{"formula": "amorphous mixed oxide of indium, gallium and zinc in the atomic proportions 2:2:1", "case": "O atom (bonded to 2 In, 1 Ga and 1 Zn; 3.26 Å from the defect) at interstitial H (charge -1; as a hydroxyl; nearest metals Zn at 2.5 Å, Ga at 2.5 Å, In at 2.8 Å, Zn at 2.8 Å and In at 3.0 Å)", "xc": "LAK on r²SCAN geometries", "remark": "such values missed their lab check; a learned potential made the glass; metals trap two of the electrons, and in HSE06 such forms are almost never as stable as charge +1", "¹⁷O NMR quadrupolar coupling parameter C_Q [MHz]": 3.10}